First-principles data

r2SCAN predicts that the W-decorated (10-13)[1-210] symmetric tilt grain boundary in hcp Ru (1.5 solute atoms per nm²) (remark: this method missed its lab check) has a most negative segregation energy among the sites, from the most stable site in bulk Ru (negative = attractive) of -0.28 eV.